1. trigonal KCdYF6 (P312): r²SCAN density 3.573 g/cm³, mean distance to the nearest neighbour 2.244 Å, lattice constant a 5.995 Å, lattice constant c 5.293 Å, mean distance from the K site to its 6 nearest neighbours 2.682 Å
2. BaPdS2O6 (C2/c): r²SCAN density 4.112 g/cm³, mean distance to the nearest neighbour 1.708 Å, lattice constant a 8.130 Å, lattice constant b 5.061 Å, lattice constant c 15.87 Å, β of the conventional cell 91.93 °
3. orthorhombic Li2CdSiS2Te2 (Fmm2): r²SCAN density 3.897 g/cm³, mean distance to the nearest neighbour 2.379 Å, lattice constant a 8.112 Å, lattice constant b 8.573 Å, lattice constant c 11.61 Å, mean distance from S to its 4 nearest neighbours 2.431 Å
4. rhombohedral SrGeCl (R-3m): r²SCAN density 3.790 g/cm³, mean distance to the nearest neighbour 2.789 Å, lattice constant a 4.246 Å, lattice constant c 32.95 Å, mean distance from the Cl site to its 4 nearest neighbours 3.110 Å
5. Zr3MoC2N2 (P-6m2): r²SCAN density 7.461 g/cm³, mean distance to the nearest neighbour 2.255 Å, lattice constant a 3.151 Å, lattice constant c 10.91 Å, mean distance from the Mo site to its 6 nearest neighbours 2.203 Å
6. hexagonal ordered Cd0.5Zn0.5S0.5Se0.5 (P63mc): r²SCAN density 4.987 g/cm³, mean distance to the nearest neighbour 2.416 Å, lattice constant a 4.074 Å, lattice constant c 13.38 Å, mean distance from the Cd site to its 4 nearest neighbours 2.555 Å
7. monoclinic ordered W0.375Mo0.625 (C2): r²SCAN density 13.60 g/cm³, mean distance to the nearest neighbour 2.731 Å, lattice constant a 5.469 Å, lattice constant b 8.938 Å, lattice constant c 5.465 Å, β of the conventional cell 109.5 °
8. orthorhombic LaAg4Zn (Cmmm): r²SCAN density 8.558 g/cm³, mean distance to the nearest neighbour 2.816 Å, lattice constant a 5.738 Å, lattice constant b 9.400 Å, lattice constant c 4.574 Å, mean distance from the Ag site to its first shell of neighbours 2.937 Å
9. KTlAg4Nb2S8 (Pm): PBEsol density 4.327 g/cm³, mean distance to the nearest neighbour 2.462 Å, lattice constant a 5.868 Å, lattice constant b 8.209 Å, lattice constant c 9.132 Å, β of the conventional cell 102.9 °
10. cubic HfPtCuIn (F-43m): r²SCAN density 13.51 g/cm³, mean distance to the nearest neighbour 2.804 Å, lattice constant a 6.475 Å, mean distance from the Pt site to its 8 nearest neighbours 2.804 Å
11. monoclinic TiRh2Al3 (Pm): r²SCAN density 6.357 g/cm³, mean distance to the nearest neighbour 2.551 Å, lattice constant a 4.404 Å, lattice constant b 3.014 Å, lattice constant c 6.853 Å, β of the conventional cell 106.1 °
12. tetragonal Rh2Pd3 (I4/mmm): r²SCAN density 12.09 g/cm³, mean distance to the nearest neighbour 2.713 Å, lattice constant a 2.741 Å, lattice constant c 19.20 Å, mean distance from the Pd site to its 12 nearest neighbours 2.739 Å
13. Na2HgSiS3Se (Cm): HSE06 density 3.935 g/cm³, mean distance to the nearest neighbour 2.363 Å, lattice constant a 7.730 Å, lattice constant b 7.784 Å, lattice constant c 6.773 Å, β of the conventional cell 111.3 °
14. La2PTe (P4/mmm): r²SCAN density 5.832 g/cm³, mean distance to the nearest neighbour 3.140 Å, lattice constant a 4.448 Å, lattice constant c 6.281 Å, mean distance from the P site to its 6 nearest neighbours 3.143 Å
15. As2Sb2SeSTe4 (P2/m): r2SCAN+D3(BJ) density 5.946 g/cm³, mean distance to the nearest neighbour 2.782 Å, lattice constant a 7.058 Å, lattice constant b 4.045 Å, lattice constant c 10.19 Å, β of the conventional cell 103.1 °
16. monoclinic ordered Hf0.5Zr0.5Se1.25Te0.75 (Pm): r2SCAN+D3(BJ) density 6.587 g/cm³, mean distance to the nearest neighbour 2.725 Å, lattice constant a 6.505 Å, lattice constant b 3.834 Å, lattice constant c 13.32 Å, β of the conventional cell 91.50 °